Computed values

Crystal; Symmetry; Functional; Elastic modulus C44 [GPa]; ν_H; Longitudinal sound velocity v_l (polycrystalline) [km/s]; S-wave velocity of the polycrystalline material [km/s]; θ_D^el [K]
Sc3As2Te; P63/mmc; PET-OMat-S (machine-learned potential); 60.49; 0.238; 5.194; 3.045; 357.6